Calculated properties

At the r2SCAN+rVV10 level, the reaction H(g) + H* → H2(g) (abstraction by a radical) at a surface Si atom on H-covered 4H-SiC(11-20) (1.07 nm² cell) (remark: not checked against measurements) shows an energy of the separated products relative to the separated reactants of -0.76 eV, a pre-desorption reaction energy, from separated reactants to adsorbed products of -0.82 eV and a desorption energy E_des (gaseous product) of 0.05 eV. According to r2SCAN+rVV10, the etch step (*Ge)(*GeH)(*Si)SiH + F2(g) → (*GeH)(*Si)SiHF + *GeF (F2 breaking the Si-Ge back bond) on H-terminated Si₀.₅Ge₀.₅(100)-(2×1) with one H per dimer atom (silicon atom with starting bonds of 1.49 Å to hydrogen, 2.36 Å to silicon and 2.40 and 2.45 Å to germanium, losing the 2.40 Å bond, 1.22 nm² simulation cell) (remark: not checked against measurements; one random arrangement of the alloy) has a product energy relative to the separated reactants of -6.31 eV. According to rev-vdW-DF2, cyclo[C(CHCH)CHCHCHCHCH]* + O* → cyclo[C(CHC)CHCHCHCHCH]* + OH* on Mo(111) (remark: not checked against measurements) has a reaction energy with each species adsorbed separately of 0.04 eV. At the optB88-vdW//rev-vdW-DF2 level, the reaction Ru(tmm)(CO)3* + O* → Ru(CH2C(CH)CH2)(CO)3* + OH* on Ru(10-15) (tmm: trimethylenemethane) (remark: this method puts whole depositions too far uphill) shows a reaction energy with each species adsorbed separately of -0.24 eV. At the optB88-vdW//r2SCAN+rVV10 level, the reaction [CH3S]* + Ru(tmm)(CO)3 → [CH3S]Ru(tmm)(CO)2* + CO (Ru(tmm)(CO)3 = tricarbonyl(trimethylenemethane)ruthenium) at a full inhibitor layer of methanethiol (bound by MeSH → CH3S* + ½ H2; 6.1 per nm²) on bare Cu(111) (1.48 nm² cell) (remark: not checked against measurements) shows an E(adsorbed products) − E(separated reactants) of 0.76 eV and a reaction energy between isolated reactants and isolated products of 0.81 eV. At the RPBE//rev-vdW-DF2 level, CH₃CH(C)NC(CH₃)O* → CH₃C(O)N* + CH₃CHC* on Co(0001) (remark: not checked against measurements) shows a reaction energy with each species adsorbed separately of -0.33 eV. At the optB88-vdW//rev-vdW-DF2 level, SiHCH₃* → CH₃* + SiH* on Si-terminated tetragonal MoSi₂(112) (remark: not checked against measurements; the surface itself rearranges) shows a reaction energy with each species adsorbed separately of -0.17 eV. At the r2SCAN+rVV10//rev-vdW-DF2 level, splitting of chemisorbed SiH₂Cl₂ into adsorbed SiHCl₂ and a hydrogen adatom on Si-terminated WSi₂(112) with the tetragonal structure (remark: not checked against measurements) shows a reaction energy with each species adsorbed separately of -1.42 eV.